Crystal & Functional & Work of separation [J/m²] & Shortest distance across [Å] & Interface dipole [eV] \\
\hline
indium sulfide (001) [I4$_{1}$/amd]/aluminum arsenide (100) [F-43m] stack & r²SCAN+rVV10 & 1.75 & 2.25 & 0.793 \\